Task: estimate the r2SCAN+rVV10 result for the reaction Hf-N + HF → Hf-F + H-N of one molecule with one Hf-N bond in amorphous Hf2Si2O5N2 (at one 2.21 Å bond picked for a low transition state, with the attacked Hf bonded to 3 O and 4 N, and the leaving N to 2 Si and 2 Hf at angles of 94°, 94° and 142° to the bond) (remark: a learned potential made the glass).
Answer: calculated Γ-point band gap of the cell before the molecule is introduced 3.14 eV

Q: What does transition-state theory on optB88-vdW//r2SCAN+rVV10 (no better than guessing on published processes) give for the initial uptake of RuO4 after the inhibitor pivalic acid (100 Pa; a full layer wherever it stays) on uncovered TiN(100) compared with amorphous SiO2 having an OH density of 4.1 nm⁻² (precursor at 10 Pa) (remark: r2SCAN+rVV10 missed its lab check on sticking probabilities; first steps on ideal surfaces, not a film's selectivity; one patch of a glass that a learned potential made; the slab has a lower form; this approach missed its lab check on selectivity; uptake on TiN(100) is rough)?
A: The log₁₀ of the uptake selectivity ratio, TiN(100) over SiO2, at 250 °C is 1.9.

Q: What does r2SCAN meta-GGA give for a Ga atom (bonded to 4 O; 3.81 Å from the defect) at an O vacancy holding one H (charge +1; as H on metal; the missing O was bonded to 3 In and 1 Ga; nearest metals In at 1.9 Å, In at 2.2 Å, In at 2.6 Å, Ga at 2.7 Å and In at 3.8 Å) in amorphous mixed oxide of indium, gallium and zinc in the atomic proportions 3:2:1 (remark: not checked against measurements; a learned potential made the glass; without the cell's charged background, about 0.2 eV higher per unit of positive charge; with the core hole its sign may differ)?
A: The initial-state Ga 1s core-level binding energy shift relative to the Ga average in the defect-free film is 0.13 eV and the initial-state Ga 1s core-level shift (CLS) from the same atom's binding energy in the pristine structure is 0.00 eV.

Task: estimate the a collision-limit estimate on r2SCAN-D4//PBE0-D3(BJ) result for the gas-phase reaction AsH2(iBu) → AsH2 + iBu (remark: not checked against measurements).
Answer: log10 of the upper limit to the high-pressure-limit rate constant (s⁻¹) at 200 °C -6.7, log10 of the upper limit to the high-pressure-limit rate constant (s⁻¹) at 300 °C -2.2 and log10 of the upper limit to the high-pressure-limit rate constant (s⁻¹) at 400 °C 1.0

Q: What does PBE0-D3(BJ)//ωB97X-D3(BJ) give for the product complex of the gas-phase ligand exchange Ni(CH2CHCH2)Cp + SiH3N(CH3)2 → Ni(N(CH3)2)Cp + SiH3CH2CHCH2 (singlet) (remark: not checked against measurements)?
A: The enthalpy minus the summed enthalpies of the isolated reactants, all at 298 K is 52.1 kJ mol⁻¹.

Task: estimate the scalar-relativistic r2SCAN result for an isolated pair of neutral Mn and Se atoms (lowest electronic state found).
Answer: energy of the next electron configuration found above the lowest at 0.8 Å separation 0.78 eV, energy of the next electron configuration found above the lowest at 1 Å separation 0.04 eV, energy of the next electron configuration found above the lowest at 1.1 Å separation 0.08 eV, energy of the next electron configuration found above the lowest at 1.2 Å separation 0.01 eV, energy of the next electron configuration found above the lowest at 1.3 Å separation 0.17 eV and energy of the next electron configuration found above the lowest at 1.4 Å separation 0.35 eV

Q: What does B3LYP-D4/C-PCM with 12 explicit outer waters give for [Ag(C3H2O4)(H2O)]⁻ in aqueous solution (T-shaped, singlet, ligand bound by 2 carboxyl O; ligand, in any protonation state: malonate)?
A: The average bond distance between Ag and the carboxyl O of the ligand is 2.461 Å, the ⟨r(Ag–OH2)⟩ is 2.193 Å, the number of hydrogen bonds donated to outer-sphere water molecules is 2 and the number of H-bonds accepted by the solute from the outer waters is 8.

Task: estimate the r2SCAN with semicore states result for a Zn atom (bonded to 4 O at 1.93 to 2.10 Å) in amorphous In-Zn-O with In:Zn = 1:5 (defect-free, quenched sample 2) (remark: such values missed their lab check; a learned potential made the glass; the sign means little, as η is near 1).
Answer: ⁶⁷Zn NMR quadrupolar coupling parameter C_Q -17.2 MHz

Q: What does r2SCAN meta-GGA give for an O atom (bonded to 4 Zn; 2.68 Å from the defect) at interstitial H (charge +1; as a hydroxyl; nearest metals Zn at 2.4 Å, Zn at 2.5 Å, Zn at 2.7 Å, Ga at 3.1 Å and Ga at 3.1 Å) in amorphous In-Ga-Zn oxide (In:Ga:Zn = 1:2:1) (remark: such values missed their lab check; a learned potential made the glass)?
A: The NQCC C_Q for ¹⁷O is 2.57 MHz and the quadrupolar asymmetry parameter ηQ is 0.71.

Task: estimate the HSE06 on r2SCAN geometries result for a hydroxyl's H at interstitial H (charge -1; with two electrons trapped on metals) in amorphous In-Zn-O with In:Zn = 2:1 (remark: such values missed their lab check, which had only other elements; a learned potential made the glass; most sites may ionize in a larger cell; some sites aren't minima in HSE06; most sites include a lasting rearrangement of the glass; most sites are probably less stable than at charge +1).
Answer: absolute ²H quadrupole coupling constant C_Q, averaged over 8 sites 0.245 MHz, ²H nuclear quadrupole coupling constant C_Q (absolute value, minimum over 8 sites) 0.197 MHz, max. absolute ²H QCC (C_Q, 8 sites) 0.294 MHz and variability (1 SD) in the magnitude of the ²H QCC (C_Q) across 8 sites 0.032 MHz

Task: estimate the PBEsol + Boltzmann transport with a constant mean free path result for intermetallic Ca5Hg3 (space group I4/mcm, No. 140) (r2SCAN structure) (remark: the same calculation in r2SCAN missed its lab check).
Answer: apparent carrier density 1/(e·abs(⟨RH⟩)) at 295 K 4.62 ×10²² cm⁻³ and ratio of Hall mobility to mean free path (in nm) at 295 K 0.600 cm²/Vs

Task: estimate the r2SCAN meta-GGA result for Zn-doped wurtzite AlN with 18.8% cation substitution and compensating N vacancies on 6.25% of N sites (stress-free, one quasi-random Al39Zn9N45 cell, lowest unconstrained path found for polarization reversal in 48 formula units) (remark: not checked against measurements).
Answer: polarization reversal barrier 72.3 meV per formula unit

Task: estimate the PBEsol + Boltzmann transport with a constant mean free path result for yttrium nickel boride (Y3Ni7B2) (space group P6_3/mmc, No. 194) (r2SCAN structure) (remark: the same calculation in r2SCAN missed its lab check).
Answer: ordinary low-field Hall coefficient RH for B ∥ a at 295 K (negative for electrons) -5.91 ×10⁻¹⁰ m³/C, 295 K low-field ordinary Hall coefficient (B along c, electrons negative, holes positive) -4.90 ×10⁻¹⁰ m³/C and directionally averaged low-field Hall coefficient R0 at T = 295 K -5.58 ×10⁻¹⁰ m³/C

Q: What does r2SCAN-D4//ωB97X-D3(BJ) give for the gas-phase dissociative ionization e⁻ + CH2FI → CHFI + H⁺ + 2 e⁻?
A: The 0 K thermochemical threshold energy is 17.58 eV.

Task: estimate the optB88-vdW//r2SCAN+rVV10 result for the reaction Hf(MeCp)2Me(OMe) → Hf(MeCp)2(OMe)* + Me* (Hf(MeCp)2Me(OMe) = methoxo(methyl)bis(methylcyclopentadienyl)hafnium) at a full inhibitor layer of (dimethylamino)trimethylsilane (bound by SiMe3(NMe2) → SiC5H14N* + ½ H2; 2.0 per nm²) on clean W(110) (1.48 nm² cell) (remark: not checked against measurements; a product has no bond to the surface, and might desorb; the inhibitors move aside, over an unknown barrier).
Answer: reaction energy with the products still adsorbed, referenced to the separated reactants -0.18 eV

Q: What does r2SCAN+rVV10 give for wurtzite AlN with Ca on 8.33% of the cation sites and Hf on 8.33% of the cation sites ((0001) film at +1% biaxial strain, one quasi-random Al40Ca4Hf4N48 cell) (remark: this method missed its lab check)?
A: The ε∞ (E ⊥ c) is 4.62 and the optical dielectric constant along the c-axis is 4.84.